First-principles data

trimethylsiloxy-functionalized α-cristobalite SiO$_{2}$(101) (2.4 OSiMe3 and 2.4 OH per nm²) with adsorbed GaCl$_{3}$, coverage 0.61 × 10¹⁴ cm⁻², molecular state; ωB97M-V//r2SCAN+rVV10 (remark: not checked against measurements; distant slab atoms move, so it may depend on the cell's size; one of several forms of this termination; counts from the monomer, though the vapour can be largely dimers); E$_{ad}$ (negative values indicate attraction to the surface): -1.28 eV